DFT results

crystal & space group & case & theory & remark & result \\
\hline
ordered In0.8Al0.2P & R3m & (11-20) facet, 4.1 Å thick & PET-MAD-S 1.6 (machine-learned potential) & - & surface energy 0.62 J/m2 \\
InGaBi2 & P42/nmc & (001) surface, 4.9 Å film & rSCAN & doubtful & density of states within about 0.2 eV of the Fermi level 0.332 states/eV per atom \\
In2B3AlAs6 & Cm & - & PET-MAD-S 1.6 (machine-learned potential) & - & bulk modulus 82 GPa \\
Nb2WMo2 & C2/m & - & DFT-PBE & - & density of states within about 0.2 eV of the Fermi level 0.544 states/eV per atom \\